Calculated properties

Within DFT (PBEsol), FePtPdNi in Pmmm (+2% uniaxial strain along [010]) is found to have an atomic volume of 13 Å³/atom.
Within DFT (PBEsol), h-TiAl2 (-3.6% equibiaxial strain in (001)) is found to have a theoretical bandgap energy of 0.0 eV.
Measurements on unstrained KTaO3 (Pm-3m) find a band gap of 3.4 eV. cubic KTO (-3.6% biaxial strain parallel to (001), zero out-of-plane strain) was studied in GW (G₀W₀@LDA), where its theoretical bandgap energy equals 3.8 eV.
TiMg in R-3m was studied in DFT (PBEsol), where its formation energy per atom equals 0.2 eV/atom.